Calculated properties

Task: estimate the DFT (PBE) result for TaNb2WO8 (space group Cmm2).
Answer: density of states within about 0.4 eV of the Fermi energy 0.405 states/eV per atom